Calculated properties

With GGA-PBE, we obtain for AuBa2Pt in No. 225 (ISPIN = 1) a volumetric mass density of 9.17 g/cm3, a cohesive energy of 3.81 eV per atom and a density of states at the Fermi level of 0.49 per eV per atom.

Calculations on IrPt3Al4 in R3 (no spin) with r²SCAN yield a volumetric mass density of 12.76 g/cm3, a cohesive energy of 5.85 eV per atom and a density of states at the Fermi level of 0.449 per eV per atom.